{"compound": "Ga solute at the Σ17 (530)[001] symmetrical tilt GB in bcc Mo", "system": "substituting on the most open Mo site, one solute atom per 0.87 nm²", "method": "r2SCAN meta-GGA", "remark": "this method missed its lab check", "dopant or impurity segregation energy, bulk Mo substitutional site as zero (negative if trapped) [eV]": -0.18}